B2GP-PLYP-D3(BJ)//ωB97X-D3(BJ) predicts that Br⁻ formation from gaseous RuBr₂(CO)₂ by electron-induced ion-pair dissociation, leaving RuBr(CO)₂⁺ (remark: not checked against measurements) has an Eth (thermochemical, 0 K) of 7.97 eV.
r²SCAN-D4//ωB97X-D3(BJ) gives the gas-phase dissociative electron attachment e⁻ + RuCpH(CO)2 → RuCp(CO)2 + H⁻ (remark: not checked against measurements) an Eth (thermochemical, 0 K) of 2.44 eV.
r²SCAN-D4//ωB97X-D3(BJ) predicts that the gas-phase dissociative ionization e⁻ + RhCp(CO)(OH2) → RhCp(OH2)⁺ + CO + 2 e⁻ (remark: not checked against measurements) has an Eth (thermochemical, 0 K) of 8.29 eV.
PBE0-D3(BJ)//ωB97X-D3(BJ) predicts that the gas-phase ion-pair formation e⁻ + Ta(NtBu)(OH)3 → Ta(OH)3⁺ + NtBu⁻ + e⁻ (remark: not checked against measurements) has an Eth (thermochemical, 0 K) of 11.85 eV.